Crystal  Space group  Case  Method  Result
Sr2Fe2OSe2F2  I4/mmm, no. 139  spins ferromagnetic  LDA  DOS near EF (about ±0.2 eV) 0.572 states/eV per atom; near-EF spin polarization -40.82 %; largest local spin magnetic moment μ_spin 3.216 μ_B
CaMgO2  Pmmn  -  PBEsol+U  electron band mass 0.37 m_e
Sn2Si4GeC  Pm  at 6 GPa  r2SCAN  DOS near EF (about ±0.2 eV) 0.084 states/eV per atom
BaHSeI  P63mc  on the lattice of BaHSI  DD-PBE0  theoretical E_gap 5.10 eV
WNi  Pmma, no. 51  -  r2SCAN  DOS near EF (about ±0.2 eV) 0.702 states/eV per atom; average vF 4.023 10⁵ m/s
TaCo5Al4  P4/mmm, no. 123  -  r2SCAN  average volume per atom 11.8 Å^3/atom
Hf6Si2BC  C2/m, no. 12  -  r2SCAN  average distance from the Hf site to its 2 nearest neighbors 2.307 Å
Na2InBS4  I-4, no. 82  -  optPBE-vdW  directionally averaged hole effective mass (harmonic mean) 0.619 m_e